Computed values

crystal; space group; system; theory; calculated E_gap [eV]
Ca6Cd2N; Fm-3m, cubic; -; AM05; 0.00
Zr2FeSi2; C2/m, monoclinic; uniaxial strain ∥ [001]: -1.5%, transverse dimensions constant; HSE06 hybrid DFT; 0.00